compound, symmetry, system, method, remark, result
TiZrTe4, P2/m, -, LDA, -, electronic DOS in a window of about ±0.4 eV centered on the Fermi energy 0.494 states/eV per atom
HfCaN2, R-3m, -, RPA@r²SCAN, -, ΔE_f -1.7 eV atom⁻¹
CrB-type yttrium monosilicide, Cmcm, -, r²SCAN, without LO-TO splitting, top zone-centre optical mode 335 1/cm
In3GaSe2S2, R3m, -, r²SCAN+D3(BJ), -, lowest q = 0 optical phonon frequency ν_opt (minus sign if imaginary) 19.23 1/cm
Cs3Rb5Te4, Pm, -, HSE06, without LO-TO splitting, top zone-centre optical mode 92 1/cm
L12 TiPt3, Pm-3m, -2% uniaxial strain along [111], WC, -, electronic DOS in a window of about ±0.2 eV centered on the Fermi energy 0.445 states/eV per atom; mean Fermi speed 2.496 10⁵ m/s
Ge2TeSe4S2, C2, -, LDA, -, electronic DOS in a window of about ±0.2 eV centered on the Fermi energy 0.186 states/eV per atom
Cd3MgGe8, R-3m, -, MACE-MPA-0 (machine-learned potential), -, Voigt–Reuss–Hill shear modulus 9.90 GPa; Young's modulus (Voigt–Reuss–Hill average) 27.63 GPa; elastic tensor component C11 62.42 GPa; elastic tensor component C12 29.48 GPa; elastic tensor component C13 35.13 GPa; elastic tensor component C33 72.89 GPa
Ta2VN3, R32, -, MS-PBEl, -, electronic DOS in a window of about ±0.2 eV centered on the Fermi energy 0.047 states/eV per atom
In2GaAlP3Sb, Cm, +2% biaxial strain in the (001) plane, HSE06, -, a-axis length 8.456 angstrom; length of lattice vector b 8.382 angstrom; cell length c 5.754 angstrom; mass density 4.406 g/cm³; mean nearest-neighbour (NN) spacing 2.492 angstrom; minimum first-shell coordination distance d_min of Al 2.427 angstrom
Hg2CdMgTe4, I-42m, -, PBEsol, -, incompressibility 40 GPa
Lu2HfZrN2O4, C2, -, PBEsol, -, average electron effective mass 0.57 m₀